First-principles data

* boundary in a bicrystal of WC-type TaN twinned on (11-23): r²SCAN minimum N-N distance 2.62 Å, nearest-neighbor N-Ta distance (shortest) 1.95 Å, minimum Ta-Ta distance 2.83 Å
* the Σ3 (77-5)/(-1 -1 11)[1-10] asymmetric tilt grain boundary in rock-salt TiN: r²SCAN minimum N-N distance 2.63 Å, nearest-neighbor N-Ti distance (shortest) 1.95 Å, minimum Ti-Ti distance 2.80 Å